Crystal	Space group	System	Theory	Result	observed
PtTe(101)	P4$_{2}$/mmc	3.4 Å slab	mBEEF	work function φ 5.89 eV	-
germanium oxide(001)	C2/m	6.0 Å slab	PBEsol	calculated min. direct gap 2.833 eV	bulk GeO2 (rutile, P42/mnm): band gap 4.68 eV